Calculated properties

| Formula | Case | Functional | Remark | Result |
|---|---|---|---|---|
| reaction Ru(EtCp)2* → Ru(cyclo[C(CHCH3)CHCHCHCH])(EtCp)* + H* on Ru(0001) precovered with 7.5 CO per nm² | surface cell area 1.59 nm² | harmonic transition-state theory on RPBE//rev-vdW-DF2 | any barrier to entering the layer is left out; may be too fast, as any rise to the separated fragments isn't counted | log10 of the reaction probability per collision from the gas (300 °C, if the layer doesn't block it) -26.1 |
| dissociation of adsorbed Al(CH3)3 into adsorbed Al(CH3)2 and CH3 on Al-terminated RuAl(100) with 14.9 preadsorbed F atoms per nm² | surface cell area 1.07 nm² | harmonic transition-state theory on RPBE//rev-vdW-DF2 | the surface itself rearranges; any barrier to entering the layer is left out | log10 of the reaction probability per collision from the gas (300 °C, if the layer doesn't block it) -14.9 |
| the reaction MoCl4* → MoCl3* + Cl* on Mo(321) precovered with 7.2 Cl per nm² | 1.11 nm² cell | harmonic transition-state theory on RPBE//rev-vdW-DF2 | the saddle has no imaginary mode on a rigid slab; the layer rearranges into a higher form than its reference, and a lower one may exist; the saddle is mainly another motion than the bond's breaking; may be too fast, as any rise to the separated fragments isn't counted | log10 of the reaction probability per collision from the gas (300 °C, if the layer doesn't block it) -9.2 |
| MoF5* → MoF4* + F* on H-precovered, Si-terminated Mo3Si(110) (14.8 H/nm²) | surface cell area 1.35 nm² | harmonic transition-state theory on rev-vdW-DF2 | this method missed its lab check on clean surfaces' barriers; the layer rearranges into a higher form than its reference, and a lower one may exist; may be too fast, as any rise to the separated fragments isn't counted; further bonds break past the saddle | log10 of the reaction probability per collision from the gas (300 °C, if the layer doesn't block it) 0.0 |
| reaction CO* → C* + O* on Al/Co-terminated CoAl(110) precovered with 6.6 AlCl per nm² | surface cell area 0.91 nm² | harmonic transition-state theory on rev-vdW-DF2 | this method missed its lab check on clean surfaces' barriers; any barrier to entering the layer is left out | log10 of the reaction probability per collision from the gas (300 °C, if the layer doesn't block it) -3.6 |
| the reaction Ni(iPr-dad)2* → Ni(iPr-dad)* + iPr-dad* on Al/Ni-terminated NiAl(110) precovered with 0.6 iPr-dad per nm² | 1.64 nm² cell, iPr-dad: 1,4-diisopropyl-1,4-diazabutadiene | harmonic transition-state theory on r2SCAN+rVV10//rev-vdW-DF2 | the same calculation in rev-vdW-DF2 missed its lab check on clean surfaces' barriers; the path may rise further; any barrier to entering the layer is left out; only an estimate, as no saddle converged; may be too fast, as any rise to the separated fragments isn't counted | log10 of the reaction probability per collision from the gas (300 °C, if the layer doesn't block it) -3.8 |
| reaction Mo(C6H6)2* → Mo(cyclo[CCHCHCHCHCH])(C6H6)* + H* on Si-terminated tetragonal MoSi2(112) precovered with 4.8 H per nm² | surface cell area 1.65 nm² | harmonic transition-state theory on optB88-vdW//rev-vdW-DF2 | the same calculation in rev-vdW-DF2 missed its lab check on clean surfaces' barriers; the surface itself rearranges; any barrier to entering the layer is left out; may be too fast, as any rise to the separated fragments isn't counted | log10 of the reaction probability per collision from the gas (300 °C, if the layer doesn't block it) -4.2 |
| reaction Ti(N(CH3)2)3(Cp)* → Ti(CH3NCH2)(N(CH3)2)2(Cp)* + H* on Si/Ti-terminated C54-TiSi2(131) (axes a < b < c) | - | harmonic transition-state theory on r2SCAN+rVV10//rev-vdW-DF2 | the same calculation in rev-vdW-DF2 missed its lab check on barriers; the barrier may be too low, as DFT didn't follow the whole path | log10 of the reaction probability per collision from the gas (300 °C) 0.0 |
| the reaction (CH3)2NNH2* → CH3N(CH2)NH2* + H* on Ir(111) precovered with 1.9 (MeCp) per nm² | 1.61 nm² cell | harmonic transition-state theory on RPBE//rev-vdW-DF2 | any barrier to entering the layer is left out; may be too fast, as any rise to the separated fragments isn't counted | log10 of the reaction probability per collision from the gas (300 °C, if the layer doesn't block it) -14.5 |
| reaction Co(iPr-dad)2* → Co(CH3CH(CH3)NCHCNCH(CH3)CH3)(iPr-dad)* + H* on Si-terminated CoSi2(111) precovered with 0.7 iPr-dad per nm² | 1.49 nm² cell, iPr-dad: 1,4-diisopropyl-1,4-diazabutadiene | harmonic transition-state theory on optB88-vdW//rev-vdW-DF2 | the same calculation in rev-vdW-DF2 missed its lab check on clean surfaces' barriers; any barrier to entering the layer is left out; may be too fast, as any rise to the separated fragments isn't counted | log10 of the reaction probability per collision from the gas (300 °C, if the layer doesn't block it) -3.3 |
| TiI4* → TiI3* + I* on H-precovered, Al-terminated Al3Ti(110) (17.1 H/nm²) | surface cell area 1.4 nm² | harmonic transition-state theory on rev-vdW-DF2 | this method missed its lab check on clean surfaces' barriers; the search may have missed a lower arrangement of the layer; may be too fast, as any rise to the separated fragments isn't counted | log10 of the reaction probability per collision from the gas (300 °C, if the layer doesn't block it) 0.0 |
| reaction SiH3N(CH3)2* → N(CH3)2* + SiH3* on Ni/Si-terminated NiSi(111) precovered with 1.9 (Cp) per nm² | surface cell area 1.54 nm² | harmonic transition-state theory on RPBE//rev-vdW-DF2 | a lower path, on which other bonds change too, may exist; any barrier to entering the layer is left out; may be too fast, as any rise to the separated fragments isn't counted | log10 of the reaction probability per collision from the gas (300 °C, if the layer doesn't block it) -15.9 |